Calculated properties

| Compound | Symmetry | System | Theory | Result |
|---|---|---|---|---|
| monoclinic Ni2AgS4 | P2/m | at 3 gigapascals | mTASK | density of states within about 0.4 eV of the Fermi level 0.260 states/eV per atom |
| FeNi5As | P4/mmm | - | PBEsol | lattice constant a 3.571 Å; lattice constant c 6.410 Å; density 8.617 g/cm³; mean distance to the nearest neighbour 2.372 Å; shortest distance from Fe to its first shell of neighbours 2.467 Å; longest distance from Fe to its first shell of neighbours 2.525 Å |
| triclinic ordered SiS1.5Se0.5 | P1 | P1-type ordering | HSE06+D3 | calculated band gap 3.7 eV |
| trigonal Bi2SbTe3 | P-3m1 | uniaxially strained by -1.5% along [0001] | PET-OMat-S+D3(BJ) (machine-learned potential) | energy relative to the unstrained cell 0.464 meV/atom; uniaxial stress, positive in tension -0.311 GPa |
| monoclinic Sc2SSe2 | C2/m | - | PET-MAD-S 1.6 (machine-learned potential) | lowest optical phonon at the zone centre (negative if imaginary) 103.3 cm⁻¹ |
| hexagonal Ba3As2Sb | P-62m | - | evGW0@PBEsol | calculated smallest direct gap 1.187 eV |
| Lu6UO12 | R-3 | - | MACE-MPA-0 (machine-learned potential) | volume 13 Å³/atom |
| Hf5VC6 | C2/m | - | PBEsol+DMFT | calculated band gap 0.0 eV |